crystal  case  theory  remark  Si-F distance at the transition state (a bond that the reaction forms) [Å]
silicon (100) surface in the 2×1 reconstruction with one fluorine atom at each end of every dimer  etch step F(g) → F (on the site's own Si), with the surface's Si-Si parted (the first reaction of F• near the Si-Si dimer bond of (*Si)2(*SiF)SiF; biaxially strained by -2%), 1.14 nm² supercell  r2SCAN+rVV10  the etchant has already bound at the start; the saddle may be that of another motion  2.07